Calculated properties

[r²SCAN] high-pressure clinoenstatite (MgSiO₃) [C2/c, No. 15]: bulk modulus (K) = 112 GPa [lab value: bulk modulus = 104 GPa (clinoenstatite HP-C2/c, high-pressure phase)]